| formula | symmetry | system | measured | functional | result |
|---|---|---|---|---|---|
| Mo₃TiS₂Te₆ | P3m1, #156 | arsenic at the tellurium position (As_Te) (site 1 of 6), 1 in 24 | - | HSE06 hybrid DFT | density of states within about 0.4 eV of the Fermi energy 0.171 states/eV per atom |
| FeAl6 | Cmcm | Sn substituting for Al (site 1 of 3), 1 in 24 | - | r2SCAN meta-GGA | density of states within about 0.4 eV of the Fermi energy 0.318 states/eV per atom |
| FeGa | R-3m | Ge substituting for Ga (site 1 of 3), 1 in 13 | - | SOGGA | density of states within about 0.4 eV of the Fermi energy 0.763 states/eV per atom; spin polarization P close to the Fermi level -33.77 %; total magnetic moment per cell 22.99 μB; max. atomic spin moment ms 2.053 μB |
| NiZr₂Si₂ | C2/m, #12 | - | - | r2SCAN meta-GGA | density of states within about 0.4 eV of the Fermi energy 0.511 states/eV per atom |
| super-Cmcm InSb | - | copper at the indium position (Cu_In) (site 2 of 2), 1 in 12 | - | HSE06 hybrid DFT | density of states within about 0.4 eV of the Fermi energy 0.311 states/eV per atom |
| Hf4Zr3C7 | Cm | - | - | r2SCAN+D3(BJ) | density of states within about 0.4 eV of the Fermi energy 0.133 states/eV per atom |
| Al₃Zr₂Hf₂ | P6/mmm, #191 | tantalum at the zirconium position (Ta_Zr), 1 in 12 | - | HSE06 hybrid DFT | density of states within about 0.4 eV of the Fermi energy 0.406 states/eV per atom |
| Ti₂Zr₄HfN₇ | R3m, #160 | carbon at the nitrogen position (C_N) (site 2 of 7), 14.3% C | - | optB88-vdW | density of states within about 0.4 eV of the Fermi energy 0.348 states/eV per atom |
| IrTa | Pmma, #51 | tungsten at the iridium position (W_Ir) (site 1 of 2), 1 in 12 | - | HSE06 hybrid DFT | density of states within about 0.4 eV of the Fermi energy 0.578 states/eV per atom |
| In₄Ag₁₅Sb | P4/mmm, #123 | - | - | r2SCAN meta-GGA | density of states within about 0.4 eV of the Fermi energy 0.287 states/eV per atom |
| V₇Ta₆ | R3̄m, #166 | - | - | r2SCAN+SOC | density of states within about 0.4 eV of the Fermi energy 0.930 states/eV per atom |
| hexagonal FeGe | - | - | ordered moment = 1.7 μB (hexagonal, for Fe, neutron diffraction) | r2SCAN meta-GGA | density of states within about 0.4 eV of the Fermi energy 0.571 states/eV per atom; spin polarization P close to the Fermi level -7.17 %; max. atomic spin moment ms 2.107 μB |
| Ru₇Ge₂Si₅ | P4/mmm, #123 | aluminum at the silicon position (Al_Si) (site 2 of 3), 20% Al | - | HSE06 hybrid DFT | density of states within about 0.4 eV of the Fermi energy 0.158 states/eV per atom |
| Ca4Zn3In | Fmmm | - | - | WC | density of states within about 0.4 eV of the Fermi energy 0.586 states/eV per atom |
| ordered Ta₀.₃₇₅Nb₀.₆₂₅ | Im3̄m, #229 | - | - | HSE06 hybrid DFT | density of states within about 0.4 eV of the Fermi energy 1.149 states/eV per atom; largest normal-mode wavenumber at the simulation cell's Brillouin-zone center 208.1 1/cm |
| Zn₄RuSc₂ | P4/nmm, #129 | gallium at the zinc position (Ga_Zn), 1 in 16 | - | HSE03 | density of states within about 0.4 eV of the Fermi energy 0.242 states/eV per atom |
| V₂TiZrSi₈ | P1, #1 | neutral nitrogen interstitial defect (Nᵢ), 36-atom cell | - | r2SCAN meta-GGA | density of states within about 0.4 eV of the Fermi energy 0.414 states/eV per atom |
| Cu₄RhNb | F4̄3m, #216 | neutral antisite niobium on the rhodium sublattice (Nb_Rh), 24-atom cell | - | DFT (PBEsol) | density of states within about 0.4 eV of the Fermi energy 0.672 states/eV per atom |
| In₃Ti | I4/mmm, #139 | neutral carbon interstitial defect (Cᵢ), 36-atom cell | - | HISS | density of states within about 0.4 eV of the Fermi energy 0.307 states/eV per atom |
| Cu₂AuLa₂ | P4/mbm, #127 | - | - | mBEEF | density of states within about 0.4 eV of the Fermi energy 0.738 states/eV per atom |
| Al₂Rh₆B | Fm3̄m, #225 | - | - | OFR2 | density of states within about 0.4 eV of the Fermi energy 0.741 states/eV per atom |
| Al8C3N4 | R-3m | B substituting for C (6-fold site), 1 in 9 | - | HISS | density of states within about 0.4 eV of the Fermi energy 0.057 states/eV per atom |
| SnGe₅ | C222₁, #20 | - | - | BEEF-vdW | density of states within about 0.4 eV of the Fermi energy 0.051 states/eV per atom |
| Sn₃Ge₅Si₄ | Pm, #6 | boron at the silicon position (B_Si) (next to 3 Ge and 1 Si), 25% B | - | SG4 | density of states within about 0.4 eV of the Fermi energy 0.175 states/eV per atom |
| Al₄AgTi₃ | P2/m, #10 | neutral silver vacancy (V_Ag), 32-atom cell | - | DFT (PBEsol) | density of states within about 0.4 eV of the Fermi energy 0.756 states/eV per atom |
| Ga₂Cu₃Y₂ | C2/m, #12 | - | - | r2SCAN+SOC | density of states within about 0.4 eV of the Fermi energy 0.486 states/eV per atom |
| AlCo₂Si₂ | P3̄m1, #164 | magnesium at the cobalt position (Mg_Co), 1 in 12 | - | r2SCAN meta-GGA | density of states within about 0.4 eV of the Fermi energy 0.253 states/eV per atom |
| Sr3Pd6Sn3AsP2 | Fmm2 | - | - | SOGGA | density of states within about 0.4 eV of the Fermi energy 0.460 states/eV per atom |
| PtMn₃Nb₂ | R3̄m, #166 | - | - | DFT (PBEsol) | density of states within about 0.4 eV of the Fermi energy 1.113 states/eV per atom |
| Hf3Ir5B2 | P4/mbm | Pd substituting for Ir (12-fold site), 5% Pd | - | optB88-vdW | density of states within about 0.4 eV of the Fermi energy 0.351 states/eV per atom |
| Zn₃Ni₂Ti₂ | R3̄m, #166 | platinum at the nickel position (Pt_Ni), 1 in 8 | - | r2SCAN+rVV10 | density of states within about 0.4 eV of the Fermi energy 0.449 states/eV per atom |
| Zr2B | R3m | - | - | HSE06 hybrid DFT | density of states within about 0.4 eV of the Fermi energy 0.532 states/eV per atom |